We ran PBEsol on ferroelectric LiTaO3 [R3c] (remark: doubtful) and found that its average electron effective mass is 0.94 m_0.
When PbZnSe2 [I-42d] is calculated with optPBE-vdW, the average electron effective mass is 0.44 m_0.
We ran optB88-vdW on C2I4O2Pt2 [C2/c] (remark: doubtful) and found that its average electron effective mass is 1.93 m_0.
We ran PBEsol on a two-dimensional (2D) nanosheet of NbSe2Cl2 (uniaxial strain ε_yy = +2%, y in-plane and ⊥ shortest lattice vector) and found that its average electron effective mass is 1.94 m_0.
We ran PBEsol on ordered Hf0.25Ti0.75O2 [Immm] (remark: doubtful) and found that its average electron effective mass is 0.99 m_0.
When Ga2AlB2P5 [R3m] is calculated with PBEsol, the average electron effective mass is 0.46 m_0.
When C2H6S2 [P2_12_12_1] is calculated with r²SCAN+D3(BJ), the average electron effective mass is 1.46 m_0.
We ran PBEsol on Ca2SeF2 [P-3m1] (on the lattice of Ca2SF2) and found that its average electron effective mass is 0.62 m_0.